DFT results

## AgI (110) in Fm-3m, 10.6 Å thick film
DFT (PBEsol) results
ionization potential: 5.1 eV